| Compound | Method | Remark | Harmonic free energy of adsorption at 10 Pa (200 °C) [eV] | Harmonic free energy of adsorption at 10 Pa (300 °C) [eV] | Harmonic free energy of adsorption at 10 Pa (400 °C) [eV] |
|---|---|---|---|---|---|
| Mo(C6H6)(CO)3 on the (110) surface of molybdenum | r2SCAN+rVV10//rev-vdW-DF2 | the same calculation in rev-vdW-DF2 missed its lab check on binding energies | -4.31 | -3.97 | -3.64 |